Computed values

With vdW-DF, we obtain for a Cr dopant on a Ga site (Cr(Ga)) (site 1 of 2) in 2H epsilon-gallium selenide (1 in 16) (remark: doubtful: the moment doesn't fit the electron count, so bands are partly filled on this k-mesh) a net spin magnetisation per cell of 3.111 μB and a maximum local spin moment of 3.147 μB. With MVS, we obtain for the neutral N self-interstitial (N(i)) in yttrium scandium gallium nitride Y2Sc5GaN8 in No. 21 (32-atom cell) a net spin magnetisation per cell of 1 μB and a maximum local spin moment of 0.260 μB. With DFT-HSE06, we obtain for Nb substituting for Sc (13-fold site) in Sc3CoAu2 in P4/mmm (1 in 12) (remark: doubtful) a net spin magnetisation per cell of 3.301 μB. Calculations on a Cu dopant on a Zn site (Cu(Zn)) (site 1 of 2) in mercury zinc sulfide HgZn2S3 in No. 160 (1 in 8) with DFT-r2SCAN (remark: doubtful: the moment doesn't fit the electron count, so bands are partly filled on this k-mesh) yield a net spin magnetisation per cell of 0.777 μB and a maximum local spin moment of 0.252 μB. Calculations on a neutral Cl monovacancy (V(Cl)) in Cs4Cl3Br in No. 221 (32-atom cell) with DFT-r2SCAN yield a net spin magnetisation per cell of 1 μB and a maximum local spin moment of 0.022 μB. With rVV10, we obtain for a neutral Se monovacancy (V(Se)) (site 2 of 3) in Hf4SnS7Se3 in No. 156 (45-atom cell) (remark: doubtful: the moment doesn't fit the electron count, so bands are partly filled on this k-mesh) a net spin magnetisation per cell of 1.582 μB and a maximum local spin moment of 0.210 μB. With DFT-r2SCAN, we obtain for a neutral S monovacancy (V(S)) (site 1 of 3) in beryllium lanthanum chromium sulfide BeLa3CrS7 in No. 173 (24-atom cell) (remark: not the ground state) a net spin magnetisation per cell of 8 μB and a maximum local spin moment of 3.569 μB. Calculations on a neutral Ni monovacancy (V(Ni)) in Pd-Ni compound Pd2Ni in No. 139 (27-atom cell) with DFT-r2SCAN (remark: doubtful) yield a net spin magnetisation per cell of 13.96 μB.